- Ba2Pd3In [R-3m]: r²SCAN colour CIELAB (L*) 74, colour CIELAB (a*) -4, colour CIELAB (b*) 3, colour CIELAB (C*) 5
- MgMn₂Te₄ [Fd3̄m, cubic]: r2SCAN+rVV10 sizes of spin moments (with spin-orbit coupling, Mn) 4.14 μB, net spin moment (with spin-orbit coupling) 8.05 μB per formula unit